Computed values

the monoclinic OsSbS (001) surface (space group P2_1/c, #14) (11.6-Å-thick slab) was studied in GGA-PBEsol, where its WF equals 4.64 eV.
the orthorhombic PtPdAuIn (110) surface (space group Pmm2, #25) (9.5-Å-thick slab) was studied in GGA-PBE, where its WF equals 4.82 eV.